Relaxed structures from a DFT study of these cases:
- bulk wurtzite ZnO; stress-free
- bulk rock-salt TiC; stress-free
- a shorted capacitor of wurtzite ZnO (0001) between C-ended TiC(111) electrodes; 8 cation planes thick, rock-salt TiC strained to fit the film, abrupt single-domain model

They can include metastable forms, forms that only their symmetry keeps from distorting, and reference structures, such as a clean host or a free molecule. Many lattices were held, and may come from another functional. Learned potentials proposed many of the starting structures, and made any amorphous part.

A periodic stack of film and electrode (4 C, 8 O, 3 Ti and 8 Zn atoms), relaxed in r2SCAN+rVV10 with its third lattice vector free:
23
Lattice="3.2273 0 0 -1.6136 2.7949 0 -0.6099 -0.3453 28.7988" pbc="T T T"
O 0.04 0.028 1.916
Zn 1.655 0.96 2.61
O 1.647 0.952 4.557
Zn 0.034 0.021 5.216
O 0.03 0.018 7.174
Zn 1.644 0.95 7.814
O 1.639 0.946 9.777
Zn 0.025 0.014 10.411
O 0.027 0.016 12.378
Zn 1.64 0.947 13.011
O 1.642 0.955 14.979
Zn 0.029 0.024 15.613
O 0.034 0.026 17.581
Zn 1.647 0.956 18.251
C 1.684 0.983 20.279
Ti 0.072 0.052 20.875
C 1.685 0.983 21.868
Ti 0.064 1.912 23.207
C 0.078 0.049 24.335
C 0.89 2.39 25.357
Ti -0.661 1.497 26.099
O -0.585 1.54 28.066
Zn -0.587 -0.324 28.787
